r²SCAN gives the (100) surface of BaCoTe2O8 (C2/m) (8.4 Å film) an average nearest-neighbor distance of 1.866 Å, a slab thickness between the outermost nuclei of 7.507 Å and a minimum atomic pair distance r_min of 1.598 Å.